According to revPBE, zinc monoselenide in P63/mmc (remark: doubtful: it includes the strain energy of another functional's geometry) has an energy relative to wurtzite of 348.1 meV atom⁻¹.